Computed values

formula & space group & case & theory & remark & result \\
\hline
tetragonal BaMoO4 & - & point defect Gd(Mo), 1 in 4 & r²SCAN & - & total spin magnetic moment of the cell 4 Bohr magnetons; largest single-site spin moment (m_max) 6.675 Bohr magnetons \\
CsAgPbF6 & P312, no. 149 & point defect Ga(Pb), 25% Ga & r²SCAN & doubtful: two programs disagree under PBEsol & total spin magnetic moment of the cell 1 Bohr magnetons \\
NaMnBi & P4/nmm, no. 129 & point defect As(Bi), 1 in 8 & MS-B86bl & - & total spin magnetic moment of the cell 0.002 Bohr magnetons; largest single-site spin moment (m_max) 3.986 Bohr magnetons \\
In6Al2P5As3 & P1 & Fe substituting for Al (next to 2 As and 2 P), 1 in 4 & GGA-PBEsol & doubtful: the moment doesn't fit the electron count, so bands are partly filled on this k-mesh & total spin magnetic moment of the cell 4.709 Bohr magnetons; largest single-site spin moment (m_max) 3.208 Bohr magnetons \\
SrCaNI & R3m, no. 160 & point defect Sc(Ca), 1 in 7 & HSE & doubtful & total spin magnetic moment of the cell 0.000 Bohr magnetons; largest single-site spin moment (m_max) 0.000 Bohr magnetons \\
GdVO4 & I41/amd & Se substituting for O, 1 in 24 & GGA-PBEsol & - & total spin magnetic moment of the cell 42 Bohr magnetons; largest single-site spin moment (m_max) 6.880 Bohr magnetons \\
WTi3O8 & Pmm2 & neutral F interstitial, 24-atom cell & HISS & - & total spin magnetic moment of the cell 3 Bohr magnetons; largest single-site spin moment (m_max) 0.612 Bohr magnetons \\
FrMnSb & P4/nmm, no. 129 & neutral point defect V(Sb), 24-atom cell & r²SCAN & doubtful & total spin magnetic moment of the cell 0.333 Bohr magnetons; largest single-site spin moment (m_max) 4.572 Bohr magnetons \\
CoNi2Cu2Al5 & P4mm, no. 99 & point defect Mn(Cu) (next to 8 Al, 5 Cu and 1 Ni), 1 in 8 & GGA-PBEsol & doubtful & total spin magnetic moment of the cell 2.486 Bohr magnetons \\
TiAu3Zn2 & P4/mmm & Mg substituting for Zn, 1 in 8 & DFT-LDA & doubtful & total spin magnetic moment of the cell 2.553 Bohr magnetons \\
Ni3V2O8 & Cmce & Pt substituting for Ni (site 2 of 2), 1 in 6 & GGA-PBEsol & doubtful: the cell isn't fully relaxed & total spin magnetic moment of the cell 9.631 Bohr magnetons; largest single-site spin moment (m_max) 1.467 Bohr magnetons \\
Cs4Sb2O5 & Cm, no. 8 & neutral point defect V(Sb) (site 2 of 2), 44-atom cell & TM & - & total spin magnetic moment of the cell 2.999 Bohr magnetons; largest single-site spin moment (m_max) 0.706 Bohr magnetons \\
β-MgMoO4 & - & point defect Sn(Mo) (site 2 of 2), 1 in 4 & GGA-PBEsol & - & total spin magnetic moment of the cell 2 Bohr magnetons; largest single-site spin moment (m_max) 0.517 Bohr magnetons \\
In4Ga3Sb7 & Cm, no. 8 & neutral point defect Sb(Ga) (site 1 of 3), 42-atom cell & r2SCAN+rVV10 & doubtful & total spin magnetic moment of the cell 0.444 Bohr magnetons; largest single-site spin moment (m_max) 0.067 Bohr magnetons \\
layered LiNbO2 & - & point defect Sc(Nb), 1 in 8 & r²SCAN & doubtful: the moment doesn't fit the electron count, so bands are partly filled on this k-mesh & total spin magnetic moment of the cell 1.01 Bohr magnetons; largest single-site spin moment (m_max) 0.174 Bohr magnetons \\
SrCu2GeS4 & P3_221, no. 154 & neutral point defect H(i), 24-atom cell & BEEF-vdW & doubtful: the moment doesn't fit the electron count, so bands are partly filled on this k-mesh & total spin magnetic moment of the cell 0.747 Bohr magnetons; largest single-site spin moment (m_max) 0.142 Bohr magnetons \\
Cd2HgZn3S6 & P3m1, no. 156 & point defect Cu(Zn) (site 1 of 3), 1 in 12 & r2SCAN+D3(BJ)-ATM & doubtful: the moment doesn't fit the electron count, so bands are partly filled on this k-mesh & total spin magnetic moment of the cell 0.778 Bohr magnetons; largest single-site spin moment (m_max) 0.321 Bohr magnetons \\
SrTa4O11 & P6322 & Mn substituting for Ta (site 2 of 2), 1 in 8 & r²SCAN & - & total spin magnetic moment of the cell 2 Bohr magnetons; largest single-site spin moment (m_max) 1.961 Bohr magnetons \\
Ca2AsI & P3m1, no. 156 & point defect Sn(As), 11.1% Sn & mBJ & - & total spin magnetic moment of the cell 1 Bohr magnetons; largest single-site spin moment (m_max) 0.435 Bohr magnetons \\
Al3B3P4As2 & P3m1 & neutral As vacancy (4-fold site), 48-atom cell & r2SCAN+D3(BJ) & - & total spin magnetic moment of the cell 1 Bohr magnetons; largest single-site spin moment (m_max) 0.344 Bohr magnetons \\
Cu2ZnSnSe4 & I-42m & Rh substituting for Cu, 25% Rh & optB86b-vdW & doubtful & total spin magnetic moment of the cell 0.256 Bohr magnetons; largest single-site spin moment (m_max) 0.145 Bohr magnetons \\
ScAl2GaO6 & R3, no. 146 & point defect Sn(Al) (site 2 of 2), 1 in 8 & r²SCAN & - & total spin magnetic moment of the cell 0.999 Bohr magnetons; largest single-site spin moment (m_max) 0.320 Bohr magnetons \\
BeCd3S4 & P-43m, no. 215 & point defect Bi(S), 1 in 16 & GGA-PBEsol & - & total spin magnetic moment of the cell 1 Bohr magnetons; largest single-site spin moment (m_max) 0.169 Bohr magnetons \\
MnVP2O8F2 & P-1, no. 2 & neutral point defect Mn(P), 28-atom cell & r²SCAN & - & total spin magnetic moment of the cell 10 Bohr magnetons; largest single-site spin moment (m_max) 3.433 Bohr magnetons \\
CdC4N2H4Cl2 & C2/m, no. 12 & point defect Te(Cl), 1 in 4 & GGA-PBEsol & - & total spin magnetic moment of the cell 1 Bohr magnetons; largest single-site spin moment (m_max) 0.486 Bohr magnetons \\
AuAgF6 & P312, no. 149 & neutral point defect V(F), 24-atom cell & r2SCAN+rVV10 & - & total spin magnetic moment of the cell 1 Bohr magnetons; largest single-site spin moment (m_max) 0.486 Bohr magnetons \\
Sn7Si9 & Cm, no. 8 & neutral point defect V(Si) (site 4 of 9), 48-atom cell & SOGGA11 & doubtful: a label or description may not fit the structure that was computed & total spin magnetic moment of the cell 0.002 Bohr magnetons; largest single-site spin moment (m_max) 0.000 Bohr magnetons \\
Ti3Sn12S15P2Se13 & Cm, no. 8 & far pair & r2SCAN+D3(BJ) & doubtful: the moment doesn't fit the electron count, so bands are partly filled on this k-mesh & total spin magnetic moment of the cell 0.750 Bohr magnetons; largest single-site spin moment (m_max) 0.124 Bohr magnetons \\
La4Zr3O12 & R-3, no. 148 & neutral point defect V(Zr) (site 1 of 2), 38-atom cell & BLYP & - & total spin magnetic moment of the cell 4 Bohr magnetons; largest single-site spin moment (m_max) 0.582 Bohr magnetons \\
Cs2VBr6 & Fm-3m & In substituting for V, 1 in 4 & GGA-PBEsol & - & total spin magnetic moment of the cell 2 Bohr magnetons; largest single-site spin moment (m_max) 0.753 Bohr magnetons \\
Sc4In3N7 & Imm2 & C substituting for N (site 3 of 7), 1 in 14 & r2SCANh & doubtful & total spin magnetic moment of the cell 0.500 Bohr magnetons; largest single-site spin moment (m_max) 0.202 Bohr magnetons \\
SrBi2O6 & P-31m, no. 162 & point defect Ru(Bi), 1 in 6 & GGA-PBEsol & - & total spin magnetic moment of the cell 3 Bohr magnetons; largest single-site spin moment (m_max) 1.411 Bohr magnetons \\